DFT results

With r2SCAN+rVV10 with HSE06 band edges, we obtain for the tellurium vacancy (V_Te) in BiGeTe3 (#162) (at the defect's most favorable μ limit) (remark: further charges may be stable) a defect formation enthalpy with the Fermi energy at midgap of 1.10 eV.

Calculations on a randomly mixed alloy of MgTe1−xSex (x = 0.896) (#186) with r2SCAN+rVV10 yield a volume of 26.7 Å^3/atom.

Calculations on the (10-1) surface of Ti2S3 (C2/m) (ending in Ti2S3 over Ti2S3) with r2SCAN meta-GGA yield a half the trace of the surface stress tensor (tensile positive) of 1.4 N/m.

Calculations on rhenium replacing molybdenum (Re_Mo) in molybdenite (MoS2) (#194) with r2SCAN meta-GGA (remark: the donor level of Re_Mo is probably too deep; at or just beyond a band edge in HSE06) yield a transition level ε(−/0) measured from the VBM of 1.12 eV.

Calculations on Sc on Zr's site next to interstitial F in monoclinic ZrO2 (P21/c) with HSE06 hybrid DFT (remark: Sc_Zr–F_i(0) can rearrange into a lower defect; the host may rearrange around Sc_Zr–F_i(0); Sc_Zr–F_i can rearrange into a lower defect; the host may rearrange around F_i(0); F_i can rearrange into a lower defect) yield a binding energy (positive means attraction) for Sc_Zr[0] + F_i[0] -> (Sc_Zr–F_i)[0] of 0.98 eV.

Calculations on a self-localized hole in FeAs4 (#20) with r2SCAN meta-GGA (remark: no self-trapped carrier was found) yield an energy gain upon self-trapping of 0.00 eV.

Calculations on the sulfur vacancy (V_S) in InAsS3 (#62) (4c site (0.32, 0.25, 0.2), most favorable growth conditions for this defect) with r2SCAN+rVV10 with HSE06 band edges yield a defect formation enthalpy with the Fermi energy at midgap of 0.46 eV.

With HSE06 hybrid DFT, we obtain for vacancy-mediated chlorine diffusion on the tellurium sublattice in ZnTe (charge state +1) (remark: this method missed its lab check) a barrier to long-range migration in 3D of 2.02 eV.